Relaxed structures from a DFT study of Mg at the Σ19 (331)[1-10] symmetric tilt grain boundary in fcc Al

They can include metastable forms and reference structures, such as a clean host or a free molecule. Learned potentials proposed many of the starting structures, and made any amorphous part.

A bicrystal and its third vector (Al149Mg), relaxed in r2SCAN:
150
Lattice="7.0616 -6.1562 0 7.0616 6.1562 0 0 0 28.157" pbc="T T T"
Al 2.848 -1.571 0
Al 5.671 -1.572 0
Al 8.495 -1.572 0
Al 11.318 -1.571 0
Al 7.083 4.59 0
Al 1.434 0.636 1.282
Al 4.258 0.636 1.281
Al 7.083 0.637 1.281
Al 9.908 0.636 1.281
Al 12.732 0.636 1.282
Al 4.259 -3.216 1.89
Al 7.083 -3.217 1.893
Al 9.907 -3.216 1.89
Al 5.67 2.942 1.891
Al 8.496 2.942 1.891
Al 2.847 -1.015 2.928
Al 5.671 -1.016 2.929
Al 8.494 -1.016 2.929
Al 11.318 -1.015 2.928
Al 7.083 5.144 2.931
Al 5.67 -4.836 3.88
Al 8.495 -4.836 3.88
Al 4.258 1.32 3.882
Al 7.083 1.32 3.882
Al 9.908 1.32 3.882
Al 4.259 -2.603 4.718
Al 7.083 -2.604 4.719
Al 9.907 -2.603 4.718
Al 5.669 3.555 4.719
Al 8.496 3.555 4.719
Al 2.846 -0.323 5.649
Al 11.32 -0.323 5.649
Al 7.083 5.833 5.648
Al 5.671 -0.325 5.65
Al 8.495 -0.325 5.65
Al 5.671 -4.197 6.584
Al 8.495 -4.197 6.584
Al 4.258 1.961 6.588
Al 7.083 1.961 6.587
Al 9.908 1.961 6.588
Al 4.258 -1.936 7.468
Al 7.083 -1.937 7.466
Al 9.908 -1.936 7.468
Al 5.672 4.222 7.468
Al 8.495 4.222 7.468
Al 7.083 -5.809 8.4
Al 2.845 0.349 8.402
Al 11.321 0.349 8.402
Al 5.67 0.35 8.405
Al 8.497 0.35 8.406
Al 5.669 -3.534 9.324
Al 8.498 -3.534 9.324
Al 4.262 2.623 9.336
Al 7.083 2.625 9.337
Al 9.905 2.623 9.336
Al 4.254 -1.292 10.171
Al 7.083 -1.288 10.168
Al 9.913 -1.292 10.171
Al 5.673 4.861 10.173
Al 8.494 4.861 10.173
Al 7.083 -5.126 11.116
Al 2.852 1.031 11.125
Al 5.674 1.033 11.132
Al 8.493 1.033 11.132
Al 11.315 1.031 11.125
Al 5.648 -2.901 12.103
Al 8.519 -2.901 12.102
Al 4.272 3.238 12.153
Al 7.083 3.231 12.164
Al 9.895 3.238 12.153
Al 1.446 -0.623 12.786
Al 4.258 -0.612 12.791
Al 7.083 -0.625 12.792
Al 9.908 -0.612 12.791
Al 12.721 -0.622 12.786
Mg 7.084 -4.513 14.079
Al 2.894 1.628 14.078
Al 5.681 1.603 14.079
Al 8.486 1.603 14.079
Al 11.274 1.628 14.079
Al 1.447 -0.622 15.371
Al 4.259 -0.612 15.366
Al 7.084 -0.625 15.365
Al 9.909 -0.612 15.366
Al 12.722 -0.622 15.371
Al 4.273 3.238 16.004
Al 7.084 3.231 15.993
Al 9.896 3.238 16.004
Al 5.649 -2.9 16.055
Al 8.52 -2.9 16.054
Al 7.084 -5.126 17.041
Al 2.853 1.031 17.032
Al 5.674 1.033 17.025
Al 8.494 1.033 17.025
Al 11.316 1.031 17.032
Al 4.254 -1.291 17.986
Al 7.084 -1.288 17.99
Al 9.914 -1.292 17.986
Al 5.673 4.861 17.984
Al 8.494 4.861 17.984
Al 5.67 -3.534 18.834
Al 8.498 -3.534 18.834
Al 4.262 2.623 18.821
Al 7.084 2.625 18.82
Al 9.906 2.623 18.821
Al 7.084 -5.809 19.757
Al 2.846 0.349 19.755
Al 11.322 0.349 19.755
Al 5.67 0.35 19.752
Al 8.497 0.35 19.752
Al 4.259 -1.936 20.689
Al 7.084 -1.937 20.691
Al 9.909 -1.936 20.689
Al 5.672 4.222 20.69
Al 8.495 4.222 20.69
Al 5.671 -4.197 21.573
Al 8.495 -4.197 21.573
Al 4.258 1.961 21.569
Al 7.083 1.961 21.57
Al 9.909 1.961 21.569
Al 2.847 -0.323 22.509
Al 5.671 -0.324 22.507
Al 8.496 -0.325 22.507
Al 11.32 -0.323 22.509
Al 7.083 5.833 22.509
Al 4.26 -2.603 23.439
Al 7.083 -2.604 23.439
Al 9.907 -2.602 23.439
Al 5.67 3.555 23.438
Al 8.497 3.555 23.438
Al 5.671 -4.836 24.277
Al 8.496 -4.836 24.277
Al 4.258 1.32 24.276
Al 7.083 1.32 24.275
Al 9.909 1.32 24.276
Al 2.847 -1.015 25.229
Al 5.671 -1.016 25.229
Al 8.494 -1.016 25.229
Al 11.319 -1.015 25.229
Al 7.083 5.144 25.226
Al 4.259 -3.216 26.267
Al 7.083 -3.217 26.264
Al 9.907 -3.216 26.267
Al 5.67 2.942 26.266
Al 8.496 2.942 26.266
Al 1.434 0.636 26.876
Al 4.258 0.636 26.876
Al 7.083 0.637 26.876
Al 9.908 0.636 26.876
Al 12.732 0.636 26.876

A bicrystal and its third vector (Al59Mg), relaxed in r2SCAN:
60
Lattice="5.6493 0 0 1.4123 6.1562 0 0.0002 -0.0002 28.2294" pbc="T T T"
Al 1.42 4.575 0
Al 4.243 4.577 0.001
Al 1.42 0.639 1.285
Al 4.244 0.637 1.285
Al 2.835 2.942 1.903
Al 5.659 2.941 1.903
Al 1.421 5.145 2.939
Al 4.247 5.146 2.938
Al 1.426 1.322 3.889
Al 4.25 1.319 3.889
Al 2.836 3.556 4.731
Al 5.661 3.557 4.73
Al 1.424 5.833 5.661
Al 4.248 5.833 5.66
Al 1.424 1.957 6.59
Al 4.246 1.956 6.589
Al 2.837 4.214 7.468
Al 5.661 4.213 7.467
Al 2.833 0.34 8.394
Al 5.659 0.338 8.392
Al 1.424 2.606 9.321
Al 4.245 2.607 9.321
Al 2.832 4.862 10.169
Al 5.657 4.859 10.166
Al 2.836 1.011 11.129
Al 5.658 1.01 11.121
Al 1.432 3.238 12.096
Al 4.234 3.241 12.1
Al 2.844 5.523 12.811
Al 5.654 5.511 12.813
Mg 5.659 1.647 14.115
Al 2.836 1.654 14.115
Al 2.844 5.522 15.419
Al 5.655 5.51 15.417
Al 1.433 3.237 16.134
Al 4.235 3.24 16.13
Al 2.837 1.01 17.101
Al 5.658 1.009 17.109
Al 2.833 4.86 18.061
Al 5.657 4.858 18.064
Al 1.424 2.605 18.909
Al 4.246 2.606 18.909
Al 2.834 0.338 19.836
Al 5.66 0.336 19.838
Al 2.837 4.212 20.762
Al 5.662 4.212 20.763
Al 1.424 1.956 21.64
Al 4.247 1.955 21.641
Al 1.424 5.832 22.57
Al 4.249 5.832 22.57
Al 2.837 3.555 23.499
Al 5.662 3.556 23.5
Al 1.427 1.321 24.341
Al 4.251 1.318 24.342
Al 1.422 5.143 25.291
Al 4.247 5.145 25.292
Al 2.835 2.941 26.328
Al 5.66 2.94 26.328
Al 1.42 0.638 26.945
Al 4.244 0.636 26.945

A bicrystal and its third vector (Al29Mg), relaxed in r2SCAN:
30
Lattice="2.8246 0 -0.0002 -1.4123 6.1562 -0.0005 -0.0025 -0.0027 28.4413" pbc="T T T"
Al 1.426 4.579 0.001
Al 1.424 0.645 1.283
Al 0.012 2.947 1.891
Al 1.424 5.146 2.933
Al 1.425 1.328 3.889
Al 0.012 3.561 4.737
Al 1.425 5.839 5.675
Al 1.425 1.961 6.608
Al 0.013 4.215 7.498
Al 0.013 0.346 8.427
Al 1.425 2.601 9.359
Al 0.013 4.871 10.214
Al 0.013 1.001 11.193
Al 1.425 3.251 12.104
Al 0.013 5.499 12.902
Mg 0.011 1.701 14.222
Al 0.012 5.497 15.542
Al 1.424 3.249 16.34
Al 0.012 0.999 17.25
Al 0.012 4.868 18.23
Al 1.424 2.598 19.084
Al 0.012 0.343 20.017
Al 0.012 4.211 20.946
Al 1.424 1.957 21.836
Al 1.424 5.835 22.769
Al 0.011 3.557 23.707
Al 1.423 1.324 24.555
Al 1.423 5.142 25.511
Al 0.011 2.942 26.553
Al 1.424 0.639 27.16
